Crystal	Space group	Case	Method	Remark	Result
monoclinic ZrO2	P21/c	Ge on Zr's site next to Mg on Zr's site, in its lowest form at each charge	HSE06	not checked against measurements	relaxation volume at charge -2, Fermi level at the top of the valence band -2.4 Å3; defect relaxation volume in charge state -2 at E_F = E_CBM -1.3 Å3; strain derivative of the defect formation energy, dE_f/dε, for biaxial tension in the (001) plane, q = -2, E_F at the VBM 95 meV/%; ∂E_form/∂ε for [100] uniaxial loading with free lateral relaxation, tensile strain positive, charge -2, Fermi energy at the VBM -58 meV/%
rutile SnO2	No. 136	Cr_Sn, ground-state configuration in each charge state	HSE06	not checked against measurements	relaxation volume at charge -1, Fermi level at the top of the valence band -3.9 Å3; defect relaxation volume in charge state -1 at E_F = E_CBM -12.7 Å3
cubic Y2O3	-	Ge_Y–Zr_Y pair, ground-state configuration in each charge state	r2SCAN	not checked against measurements	relaxation volume at charge -1, Fermi level at the top of the valence band 1.1 Å3; defect relaxation volume in charge state -1 at E_F = E_CBM -3.2 Å3
diamond-cubic Ge	Fd-3m	Ga on Ge's site next to P on Ge's site, in its lowest form at each charge	DD-r²SCAN	-	defect relaxation volume for q = 0 -4.3 Å3; slope of the defect formation energy versus biaxial strain in the (001) plane (tensile positive) for charge state 0 26 meV/%; formation energy change per unit tensile strain under [110] uniaxial stress, defect charge 0 13 meV/%
Nb4N3	I4/mmm	B trapped at a vacancy of N, the lowest of the inequivalent N sites, B next to 6 Nb	r2SCAN	rough, from a coarse k-mesh	defect relaxation volume 4.3 Å3
ordered Hf0.5Zr0.5O2	No. 7	Mg_Hf–Va_O pair, chemically ordered alloy, most stable configuration at every charge state	r2SCAN	not checked against measurements	relaxation volume at charge -2, Fermi level at the top of the valence band -0.9 Å3; defect relaxation volume in charge state -2 at E_F = E_CBM -5.1 Å3; strain derivative of the defect formation energy, dE_f/dε, for biaxial tension in the (001) plane, q = -2, E_F at the VBM 14 meV/%; ∂E_form/∂ε for [100] uniaxial loading with free lateral relaxation, tensile strain positive, charge -2, Fermi energy at the VBM 47 meV/%
alpha-quartz GeO2	-	Cl_i, lowest-energy structure on the migration pathway	PBEsol	a rival form or path lies close; not checked against measurements	relaxation volume at charge -1, Fermi level at the top of the valence band 34.5 Å3; defect relaxation volume in charge state -1 at E_F = E_CBM 29.5 Å3
m-HfO2	-	C_O–Sn_Hf pair, ground-state configuration in each charge state	r2SCAN	not checked against measurements	relaxation volume at charge -2, Fermi level at the top of the valence band 12.3 Å3; defect relaxation volume in charge state -2 at E_F = E_CBM 10.6 Å3; strain derivative of the defect formation energy, dE_f/dε, for biaxial tension in the (001) plane, q = -2, E_F at the VBM -138 meV/%; ∂E_form/∂ε for [100] uniaxial loading with free lateral relaxation, tensile strain positive, charge -2, Fermi energy at the VBM -155 meV/%
β-Si3N4	-	Mg_Si–Ti_Si pair, ground-state configuration in each charge state	r2SCAN	not checked against measurements	relaxation volume at charge -1, Fermi level at the top of the valence band 16.9 Å3; defect relaxation volume in charge state -1 at E_F = E_CBM 14.5 Å3
O1 Zn1	-	Na_Zn–S_O pair, ground-state configuration in each charge state	r2SCAN	not checked against measurements	relaxation volume at charge +3, Fermi level at the top of the valence band 27.8 Å3; defect relaxation volume in charge state +3 at E_F = E_CBM 32.7 Å3; strain derivative of the defect formation energy, dE_f/dε, for biaxial tension in the (001) plane, q = +3, E_F at the VBM -207 meV/%; strain sensitivity of the defect formation energy under [100] uniaxial tensile stress, signed minimum over orientations (q = +3, Fermi level at VBM) -66 meV/%; formation energy change per unit tensile strain under [100] uniaxial stress, highest value over orientations, q = +3, E_F at the valence band maximum -32 meV/%
rhombohedral LaAlO3	No. 167	Zn_Al, ground-state configuration in each charge state	HSEsol	rough, as the host's stress is far from linear; not checked against measurements	relaxation volume at charge -1, Fermi level at the top of the valence band 8.9 Å3; defect relaxation volume in charge state -1 at E_F = E_CBM 10.7 Å3; strain derivative of the defect formation energy, dE_f/dε, for biaxial tension in the (001) plane, q = -1, E_F at the VBM -197 meV/%; ∂E_form/∂ε for [100] uniaxial loading with free lateral relaxation, tensile strain positive, charge -1, Fermi energy at the VBM -36 meV/%
As1 Ga1	-	Pt_Ga, ground-state configuration in each charge state	DD-r²SCAN	the spin is unsure	relaxation volume at charge +1, Fermi level at the top of the valence band -0.4 Å3; defect relaxation volume in charge state +1 at E_F = E_CBM 17.7 Å3; min. slope of formation energy vs. (001) biaxial tensile strain across orientational variants of the defect, q = +1, E_F = VBM -59 meV/%; biaxial strain coefficient of the defect formation energy ((001) plane, tensile positive), highest value over all orientations, charge state +1, Fermi energy at the valence-band edge 125 meV/%; strain sensitivity of the defect formation energy under [110] uniaxial tensile stress, signed minimum over orientations (q = +1, Fermi level at VBM) -29 meV/%; formation energy change per unit tensile strain under [110] uniaxial stress, highest value over orientations, q = +1, E_F at the valence band maximum 61 meV/%